M'-type TaYO$_{4}$; r²SCAN; electron–LO-phonon coupling constant α$_{e}$: 3.18; electron polaron binding energy: 244 meV; effective mass of the electron polaron: 3.7 m0; hole Fröhlich parameter α$_{h}$: 3.58; E$_{b}$ (hole polaron): 276 meV; polaron-renormalized hole effective mass: 5.4 m0
Ga$_{7}$Te$_{10}$ in R32; r²SCAN+rVV10; phonon cut-off frequency ν$_{max}$: 255 1/cm; mean phonon frequency: 127 1/cm; T$_{D}$ derived from the average phonon frequency: 244 K; max. phononic bandgap width: 14 1/cm; ZPVE: 23.6 meV/atom; specific heat capacity at constant volume c$_{V}$ (T = 298 K): 0.231 J/g·K
chalcopyrite CuBSe2 in I-42d, electrons; r²SCAN+SOC; thermoelectric power (TEP) at 900 K with doping of 1e+18 per cubic centimetre: -628 μV/K; thermoelectric power (TEP) at 900 K with doping of 1e+19 per cubic centimetre: -432 μV/K; thermoelectric power (TEP) at 900 K with doping of 1e+20 per cubic centimetre: -256 μV/K; thermoelectric power (TEP) at 900 K with doping of 1e+21 per cubic centimetre: -124 μV/K
PbInRh$_{3}$S$_{2}$ in R$\bar{3}$m, holes in the valence band; HSE06+SOC; thermoelectric power (TEP) at 900 K with doping of 1e+18 per cubic centimetre: -15 μV/K; thermoelectric power (TEP) at 900 K with doping of 1e+19 per cubic centimetre: -14 μV/K; thermoelectric power (TEP) at 900 K with doping of 1e+20 per cubic centimetre: -11 μV/K; thermoelectric power (TEP) at 900 K with doping of 1e+21 per cubic centimetre: 34 μV/K
ZrP2 in Pnma; r²SCAN+SOC (remark: The undoped crystal's own electrons and holes change the coefficient by 10 μV/K or more up to 10²¹ per cm³ at 300 K, up to 10²¹ at 600 K and up to 10²¹ at 900 K, and the second set's often at heavier doping and lower temperature too. Those values, of which some even have their sign reversed, hang on the overlap, and on giving electrons and holes the same relaxation time. r2SCAN can close a real gap. HSE06 gives these bands no gap); intrinsic carrier concentration at room temperature: 5.3e+20 per cm³; intrinsic carrier concentration at 600 K: 5.9e+20 per cm³; intrinsic carrier concentration at 900 K: 6.8e+20 per cm³
ScAgBaSe$_{2}$S in Cmcm, holes in the valence band; HSE06+SOC; thermoelectric power (TEP) at 600 K with doping of 1e+18 per cubic centimetre: 546 μV/K; thermoelectric power (TEP) at 600 K with doping of 1e+19 per cubic centimetre: 351 μV/K; thermoelectric power (TEP) at 600 K with doping of 1e+20 per cubic centimetre: 181 μV/K; thermoelectric power (TEP) at 600 K with doping of 1e+21 per cubic centimetre: 72 μV/K
PtCaO$_{3}$ in Cmcm, at a temperature of 600 K; r²SCAN; frequency at 50% cumulative lattice thermal conductivity: 108 1/cm; frequency at 90% cumulative lattice thermal conductivity: 292 1/cm
Ba4Sn3O10 in I4/mmm, holes; r²SCAN+SOC (remark: The holes are so heavy that they may hop rather than move in bands, which the calculation assumes); thermoelectric power (TEP) at 600 K with doping of 1e+18 per cubic centimetre: 827 μV/K; thermoelectric power (TEP) at 600 K with doping of 1e+19 per cubic centimetre: 629 μV/K; thermoelectric power (TEP) at 600 K with doping of 1e+20 per cubic centimetre: 430 μV/K; thermoelectric power (TEP) at 600 K with doping of 1e+21 per cubic centimetre: 231 μV/K
BeZnO$_{2}$ in I$\bar{4}$2d; r²SCAN; avg. on-site spring constant k of Zn: 195 N/m; avg. on-site spring constant k of Be: 238 N/m; avg. on-site spring constant k of O: 263 N/m
Te$_{3}$Se$_{4}$ in C2/m, holes in the valence band; HSE06+SOC; thermoelectric power (TEP) at room temperature with doping of 1e+18 per cubic centimetre: 1 μV/K; thermoelectric power (TEP) at room temperature with doping of 1e+19 per cubic centimetre: 1 μV/K; thermoelectric power (TEP) at room temperature with doping of 1e+20 per cubic centimetre: 0 μV/K; thermoelectric power (TEP) at room temperature with doping of 1e+21 per cubic centimetre: -7 μV/K
Bi$_{2}$DyO$_{4}$I in P4/mmm; r²SCAN; phonon cut-off frequency ν$_{max}$: 566 1/cm; mean phonon frequency: 245 1/cm; T$_{D}$ derived from the average phonon frequency: 469 K; max. phononic bandgap width: 0 1/cm; ZPVE: 45.5 meV/atom; specific heat capacity at constant volume c$_{V}$ (T = 298 K): 0.223 J/g·K
ordered Cd$_{0.2}$Zn$_{0.8}$O in I$\bar{4}$m2, at a temperature of 300 K; r²SCAN; lattice thermal conductivity κ$_{L}$ of an individual 100 nm crystallite along the a axis: 13 W/mK; lattice thermal conductivity along the b axis within a single 100 nm grain: 13 W/mK; phonon thermal conductivity in the c direction inside one 100 nm grain: 4.4 W/mK
AuBiSeS in R3m; r²SCAN and r²SCAN+rVV10; electronic part of the relative permittivity (ε$_{el}$): 9.52; ε$_{ionic}$: 20.2; optical index n: 3.09; refractive index anisotropy (Δn): 0.097; reflectance R (hν < E$_{g}$): 0.261; high-frequency polarizability α$_{∞}$: 21.0 Å³ per formula unit
Pt$_{3}$Sb in I4/mmm, n-type carriers; HSE06+SOC; thermoelectric power (TEP) at 600 K with doping of 1e+18 per cubic centimetre: -7 μV/K; thermoelectric power (TEP) at 600 K with doping of 1e+19 per cubic centimetre: -7 μV/K; thermoelectric power (TEP) at 600 K with doping of 1e+20 per cubic centimetre: -7 μV/K; thermoelectric power (TEP) at 600 K with doping of 1e+21 per cubic centimetre: -5 μV/K
RbK2Br3 in P-3m1; r²SCAN+rVV10; square root of the per-axis mean-square displacement (MSD) of Rb at 0 K: 0.056 Å; square root of the per-axis mean-square displacement (MSD) of K at 0 K: 0.067 Å; square root of the per-axis mean-square displacement (MSD) of Br at 0 K: 0.057 Å
high-pressure orthorhombic FeP$_{4}$, at a temperature of 600 K; r²SCAN; lattice thermal conductivity (k$_{L}$): 16 W/mK; k$_{L}$ (no isotope scattering): 16 W/mK; κ$_{lat}$ (grain size 100 nm): 11 W/mK; thermal diffusivity α (lattice only): 5.7 mm²/s; volumetric heat capacity at constant volume: 2.78 MJ/(m³ K); anharmonic linewidth/frequency (heat-capacity-weighted, %): 0.55